Simulation summary

When O interstitial in a TiN(001)/amorphous HfO$_2$/TiN(001) stack with 5.2 additional O per nm² (1.5 Å from the outermost atomic plane of the electrode at interface 1, 8.6×10¹³ cm⁻²) is calculated with DFT-r2SCAN (remark: one site in one model; includes another atom's leaving its site), the defect-to-electrode electron transfer (Bader charge analysis) is -1.51, the shortest bond length of the O atom, to Ti is 1.87 angstrom and the q$_B$(O), the net Bader charge is -1.14 e.